DFT results

| formula | symmetry | system | observed | theory | remark | work function [eV] |
|---|---|---|---|---|---|---|
| VCr2Mn | F-43m | (110) surface, 6.0 Å film | - | rMS-RPBEl | doubtful: the run may have ended in a false, metastable or unconverged electronic or spin state | 4.49 |
| MnNi5Zn6 | Immm | (001) surface, 5.6 Å film | - | r²SCAN | - | 4.50 |
| trigonal PdNiAuIn₂ (112̄0) | P3m1, trigonal | 6.6 Å film | - | r²SCAN | - | 4.50 |
| rhombohedral ScZr₂Rh₄Zn (112̄0) | R3̄m, rhombohedral | 9.0 Å film | - | HSE | - | 4.10 |
| orthorhombic AuSnSb (001) | Pbca, orthorhombic | 19.7 Å film | - | GGA-PBEsol | - | 4.64 |
| HfNAt | - | nitrogen-site carbon in a sheet, 1 in 8 | - | r2SCAN+D3(BJ) | doubtful | 5.27 |
| La4Au2Ag3 | P-3m1 | (11-20) surface, 10.2 Å film | - | GGA-PBEsol | - | 3.07 |
| PtAg5 | P4/mmm | (110) surface, 8.0 Å film | - | HSE | - | 4.33 |
| Zr3Mn3Ge2Si | - | (10-10) film, about 11 Å thick (on the ordered crystal's own axes), with Sn for the outermost Ge | - | r²SCAN | - | 3.91 |
| Ti2NbCN2 | I4mm | (100) surface, 9.1 Å film | - | BEEF-vdW | - | 3.59 |
| K2BF6 | Cm | (010) surface, 7.8 Å film | - | GGA-PBEsol | - | 7.23 |
| orthorhombic NbNi₄ (100) | Imma, orthorhombic | 7.6 Å film | - | GGA-PBEsol | - | 4.83 |
| W₂Ga₂Al₇ | - | film with its surfaces parallel to the (010) planes, about 12 Å thick (on the ordered crystal's own axes) | - | HSE | - | 3.98 |
| hexagonal SrZn₂ (112̄0) | P6₃/mmc, hexagonal | 8.7 Å film | - | HSE | - | 3.19 |
| Ti3TaMn2 | P4/mmm | (101) surface, 11.3 Å film | - | r2SCAN+rVV10 | - | 3.79 |
| rhombohedral La₄AuAg₂Ga (101̄0) | R3̄m, rhombohedral | 6.1 Å film | - | r²SCAN | - | 2.98 |
| HfTi2C2 | R-3m | (11-20) surface, 9.4 Å film | - | SOGGA | - | 3.23 |
| trigonal CrMoCN (112̄0) | P3̄m1, trigonal | 4.1 Å film | - | r2SCAN+rVV10 | - | 4.32 |
| rhombohedral W₇Ni₆ (101̄1) | R3̄m, rhombohedral | 8.1 Å film | - | vdW-DF3-opt1 | - | 4.80 |
| rhombohedral Mo₂GaC (112̄0) | R3m, rhombohedral | 4.5 Å film | - | HSE12 | - | 4.06 |
| monoclinic MnPd₁₀ (100) | C2/m, monoclinic | 13.4 Å film | - | AM05 | - | 4.69 |
| ScZr5Zn4 | P4/mmm | (110) surface, 4.6 Å film | - | HSE | - | 3.65 |
| rhombohedral Sc₄Rh₂CoPd (101̄0) | R3̄m, rhombohedral | 3.9 Å film | - | HISS | - | 2.93 |
| tetragonal EuRhSi₃ (100) | I4mm, tetragonal | 4.2 Å film | - | HSE | - | 4.39 |
| trigonal Sr₆Pt₂Au (112̄0) | P3̄1m, trigonal | 7.4 Å film | - | HSE | - | 2.54 |
| Fe3C-type Pt₃Si (100) | - | 11.0 Å film | - | GGA-PBEsol | - | 5.00 |
| Cu₈Al | - | film with its surfaces parallel to the (100) planes, about 8 Å thick ({110} on the underlying cubic axes) | - | HSEsol | - | 4.49 |
| cubic Te (001) | Pm3̄m, cubic | 13.0 Å film | Te (phase not stated): work function = 4.95 eV (listed as electronic, not thermal, work function) | HSE | - | 4.98 |
| tetragonal Mg₂LaSnGe (100) | I4mm, tetragonal | 13.2 Å film | - | r²SCAN | - | 3.64 |
| cubic Bi₂Pd (110) | Fm3̄m, cubic | 14.3 Å film | - | LDA | - | 4.51 |
| tetragonal TiV₂ (110) | I4/mmm, tetragonal | 4.3 Å film | - | r²SCAN | - | 4.46 |
| CoAu₂Zn₅ | - | film with its surfaces parallel to the (100) planes, about 8 Å thick (on the ordered crystal's own axes) | - | r²SCAN | - | 4.41 |